Simulation summary

Within PBEsol, a neutral vacancy on the Al sublattice (V_Al) (site 2 of 3) in monoclinic In2GaAl3N6 (Cm, No. 8) (36-atom supercell) is found to have a mean outward shift of the defect site's first shell of neighbours of 0.287 Å and a largest shift of a host atom of 0.331 Å.
Within GFN1-xTB (tight binding), monoclinic AlIn2Ga3N6 (Cm, No. 8) is found to have a bulk modulus of 90 GPa.
Within PBE0@PBE, rhombohedral ordered ZnS0.5Se0.5 (R3m, No. 160) is found to have a theoretical widest gap near the Fermi level of 3.261 eV and a theoretical gap between filled and empty levels of 3.261 eV.
orthorhombic ordered W0.5Mo0.5O3 (Cmm2, No. 35) was studied in PBE (remark: doubtful), where its mean electron effective mass equals 0.40 m_e.
A (11-20)-oriented surface of nickeline (NiAs) (3.6 Å thick) was studied in PBE, where its density of states within about 0.4 eV of the Fermi level equals 0.549 states/eV per atom.
The neutral W self-interstitial (W_i) in cubic WO3 (Pm-3m, No. 221) (supercell size: 32 atoms, chemical potential limit: O-rich) was studied in PBEsol (remark: doubtful: it includes the strain energy of another functional's geometry), where its formation energy equals 12.58 eV.
Ta substituting for Mo in TiMoAg2Al4 (P4/mmm) (1 in 4) was studied in PBEsol, where its substitution energy equals 0.39 eV.
Within WC, a (010)-oriented surface of orthorhombic NbW (Cmmm, No. 65) (11.2 Å thick) (remark: doubtful: it includes the strain energy of another functional's geometry) is found to have a surface energy of 2.89 J/m2.